Calculated properties

[DD-RSH-CAM] sinoite (disilicon dinitride oxide), P_Si center (remark: this charge state isn't settled): nearest-neighbour P–N distance, charge state -3 = 1.74 Å, off-center distance of the P dopant, charge state -3 = 0.59 Å
[r²SCAN+rVV10//rev-vdW-DF2] Si3H8* → SiH3SiHSiH3* + H*, Co/Si-terminated CoSi(100), 0.6 iPr-dad nm⁻² precoverage, 1.56 nm² cell, iPr-dad: 1,4-diisopropyl-1,4-diazabutadiene (remark: the same calculation in rev-vdW-DF2 missed its lab check on clean surfaces' barriers; the slab's lower magnetic state isn't used; the clean surface's value is doubtful; the clean surface's cell may differ in width): transition-state energy relative to that on the clean surface, both referenced to the gas phase = -0.02 eV